an O vacancy near the interface of SiO2 on Si3N4, 0.2 Å into the amorphous Si3N4 from interface 1, at a site bonded to 2 Si by r2SCAN (remark: one site in one model; the carrier is trapped on other atoms nearby; the defect moves or rebonds away from this site; the same calculation in HSE06 missed its lab check) → effective electron correlation energy, U_eff, of the defect in charge state 0 4.01 eV
Nb (columbium) (space group Im$\bar{3}$m, #229), freestanding [111]-oriented nanowire, 1.73 nm in diameter,, 37 atoms per unit cell by RPBE on rescaled r2SCAN geometries (remark: functionals differ widely on its moments; its moments gain little, and may vanish with more k-points) → maximum atomic magnetic moment 0.00 Bohr magnetons